monoclinic HfO2 (space group P21/c, #14), complex of Lu substituting for Hf and Cu in an interstitial position (Lu_Hf–Cu_i), charge -1, spin 1/2, about C1 symmetry, nucleus: Lu with 7 O at 2.20 to 2.31 Å and 1 Cu at 2.64 Å, part of the defect, 2.64 Å from the atom with the most spin / r2SCAN on HSE06 geometries (remark: this charge is never the stable one; the isotropic part lacks core polarization) / ¹⁷⁵Lu isotropic hyperfine parameter a -2.14 MHz / anisotropic ¹⁷⁵Lu hyperfine constant b (A∥ = a + 2b) -0.37 MHz